{"compound": "one Ag atom adsorbed on the Ir(111) slab with an applied equibiaxial tensile strain of 3%", "method": "PBEsol", "remark": "the same calculation in r2SCAN+rVV10 missed its lab check on metal adatoms", "E_ads (vs. isolated atom, negative = bound) [eV]": -2.967}
{"compound": "bare Ru(0001)", "system": "gain peak (mostly the antisymmetric deformation of CH3 bonded to C; the higher in wavenumber of 2 such) in the infrared difference spectrum (after less before, reacting groups only, field normal to the surface, 20 cm-1 line width) of the step Cu(acac)2 → Cu(acac)* + acac*, 1.0 nm² cell", "method": "r2SCAN+rVV10", "remark": "such values missed their lab check in r2SCAN+rVV10; the product may have lower forms", "harmonic normal-mode frequency [cm^-1]": 1484}